DFT results

When an isolated pair of neutral Cl and Te atoms (lowest electronic state found, relative to the separate atoms) is calculated with scalar-relativistic r2SCAN (remark: not checked against measurements), the interatomic potential energy U(r) at r = 2 Å is -1.545 eV and the interatomic potential energy U(r) at r = 2.2 Å is -2.705 eV.

When a two-atom system of uncharged Sc and In in free space (state: lowest found, energy reference: free atoms) is calculated with scalar-relativistic r2SCAN (remark: not checked against measurements), the interatomic potential energy U(r) at r = 2.2 Å is 0.494 eV, the interatomic potential energy U(r) at r = 2.4 Å is -0.686 eV and the interatomic potential energy U(r) at r = 2.6 Å is -1.226 eV.

We ran scalar-relativistic CCSD(T) on a two-atom system of uncharged Li and Cu in free space (state: lowest found, energy reference: free atoms) (remark: not checked against measurements) and found that its interatomic potential energy U(r) at r = 0.3 Å is 727.6 eV, its interatomic potential energy U(r) at r = 0.35 Å is 492.5 eV, its interatomic potential energy U(r) at r = 0.4 Å is 347.8 eV, its interatomic potential energy U(r) at r = 0.45 Å is 254.2 eV, its interatomic potential energy U(r) at r = 0.5 Å is 190.3 eV and its interatomic potential energy U(r) at r = 0.6 Å is 110.0 eV.

We ran scalar-relativistic LDA on an isolated pair of neutral V and Re atoms (lowest electronic state found, relative to the separate atoms) (remark: not checked against measurements) and found that its interatomic potential energy U(r) at r = 0.7 Å is 655.6 eV, its interatomic potential energy U(r) at r = 0.8 Å is 365.9 eV and its interatomic potential energy U(r) at r = 0.9 Å is 207.4 eV.

We ran scalar-relativistic CCSD(T) on a two-atom system of uncharged Sb and Re in free space (state: lowest found, energy reference: free atoms) (remark: not checked against measurements; lacks spin-orbit coupling, which matters here) and found that its interatomic potential energy U(r) at r = 1.1 Å is 193.1 eV, its interatomic potential energy U(r) at r = 1.2 Å is 126.2 eV, its interatomic potential energy U(r) at r = 1.3 Å is 82.97 eV, its interatomic potential energy U(r) at r = 1.4 Å is 55.11 eV, its interatomic potential energy U(r) at r = 1.5 Å is 36.37 eV and its interatomic potential energy U(r) at r = 1.6 Å is 23.38 eV.

We ran scalar-relativistic r2SCAN on a two-atom system of uncharged P and Cd in free space (state: lowest found, energy reference: free atoms) (remark: not checked against measurements) and found that its interatomic potential energy U(r) at r = 2 Å is 0.988 eV, its interatomic potential energy U(r) at r = 2.2 Å is 0.143 eV, its interatomic potential energy U(r) at r = 2.4 Å is -0.332 eV and its interatomic potential energy U(r) at r = 2.6 Å is -0.444 eV.

When an isolated pair of neutral Mn and Hg atoms (lowest electronic state found, relative to the separate atoms) is calculated with scalar-relativistic CCSD(T) (remark: not checked against measurements), the interatomic potential energy U(r) at r = 0.3 Å is 10978.7 eV, the interatomic potential energy U(r) at r = 0.35 Å is 7274.4 eV, the interatomic potential energy U(r) at r = 0.8 Å is 447.1 eV, the interatomic potential energy U(r) at r = 0.9 Å is 273.8 eV, the interatomic potential energy U(r) at r = 1 Å is 174.2 eV and the interatomic potential energy U(r) at r = 1.1 Å is 114.5 eV.

When a two-atom system of uncharged Ta and Ir in free space (state: lowest found, energy reference: free atoms) is calculated with scalar-relativistic PBE0 (remark: not checked against measurements), the interatomic potential energy U(r) at r = 0.45 Å is 7415.0 eV, the interatomic potential energy U(r) at r = 0.5 Å is 5212.8 eV, the interatomic potential energy U(r) at r = 0.6 Å is 2628.6 eV, the interatomic potential energy U(r) at r = 0.7 Å is 1424.4 eV, the interatomic potential energy U(r) at r = 0.8 Å is 806.0 eV and the interatomic potential energy U(r) at r = 0.9 Å is 467.6 eV.

We ran scalar-relativistic r2SCAN on an isolated pair of neutral Co and Ru atoms (lowest electronic state found, relative to the separate atoms) (remark: not checked against measurements; r2SCAN's free Co atom has a configuration that isn't the lowest in CCSD(T)) and found that its interatomic potential energy U(r) at r = 1.5 Å is 5.315 eV, its interatomic potential energy U(r) at r = 1.6 Å is 1.919 eV, its interatomic potential energy U(r) at r = 1.8 Å is -1.602 eV and its interatomic potential energy U(r) at r = 2 Å is -2.669 eV.

We ran scalar-relativistic MP2 on an isolated pair of neutral Cr and Os atoms (lowest electronic state found, relative to the separate atoms) (remark: not checked against measurements; lacks spin-orbit coupling, which matters here; far from CCSD(T), as second order isn't enough) and found that its interatomic potential energy U(r) at r = 1.2 Å is 37.91 eV and its interatomic potential energy U(r) at r = 1.3 Å is 18.32 eV.

We ran scalar-relativistic Hartree-Fock on a two-atom system of uncharged Mo and Ag in free space (state: lowest found, energy reference: free atoms) (remark: not checked against measurements) and found that its interatomic potential energy U(r) at r = 2.2 Å is 1.946 eV and its interatomic potential energy U(r) at r = 2.4 Å is 0.699 eV.

When a two-atom system of uncharged As and Sr in free space (state: lowest found, energy reference: free atoms) is calculated with scalar-relativistic CCSD(T) (remark: not checked against measurements), the interatomic potential energy U(r) at r = 0.9 Å is 241.8 eV, the interatomic potential energy U(r) at r = 1 Å is 160.6 eV, the interatomic potential energy U(r) at r = 1.1 Å is 108.1 eV, the interatomic potential energy U(r) at r = 1.2 Å is 72.78 eV, the interatomic potential energy U(r) at r = 1.3 Å is 49.10 eV and the interatomic potential energy U(r) at r = 1.4 Å is 33.29 eV.

We ran scalar-relativistic Hartree-Fock on a two-atom system of uncharged K and Ge in free space (state: lowest found, energy reference: free atoms) (remark: not checked against measurements) and found that its interatomic potential energy U(r) at r = 1.1 Å is 74.81 eV, its interatomic potential energy U(r) at r = 1.2 Å is 51.13 eV, its interatomic potential energy U(r) at r = 1.3 Å is 35.23 eV, its interatomic potential energy U(r) at r = 1.4 Å is 24.64 eV, its interatomic potential energy U(r) at r = 1.5 Å is 17.55 eV and its interatomic potential energy U(r) at r = 1.6 Å is 12.74 eV.

When a two-atom system of uncharged He and V in free space (state: lowest found, energy reference: free atoms) is calculated with scalar-relativistic r2SCAN (remark: not checked against measurements; r2SCAN's free V atom has a configuration that isn't the lowest in CCSD(T)), the interatomic potential energy U(r) at r = 0.45 Å is 173.0 eV, the interatomic potential energy U(r) at r = 0.5 Å is 128.9 eV, the interatomic potential energy U(r) at r = 0.6 Å is 76.17 eV, the interatomic potential energy U(r) at r = 0.7 Å is 47.85 eV, the interatomic potential energy U(r) at r = 0.8 Å is 30.86 eV and the interatomic potential energy U(r) at r = 0.9 Å is 19.94 eV.

When a two-atom system of uncharged O and Cl in free space (state: lowest found, energy reference: free atoms) is calculated with scalar-relativistic LDA (remark: not checked against measurements), the interatomic potential energy U(r) at r = 1.4 Å is -3.999 eV.

When a two-atom system of uncharged Mo and I in free space (state: lowest found, energy reference: free atoms) is calculated with scalar-relativistic CCSD(T) (remark: not checked against measurements), the interatomic potential energy U(r) at r = 0.35 Å is 8587.2 eV, the interatomic potential energy U(r) at r = 0.4 Å is 5909.6 eV, the interatomic potential energy U(r) at r = 0.45 Å is 4257.3 eV, the interatomic potential energy U(r) at r = 0.5 Å is 3170.3 eV, the interatomic potential energy U(r) at r = 0.6 Å is 1824.8 eV and the interatomic potential energy U(r) at r = 0.7 Å is 1057.7 eV.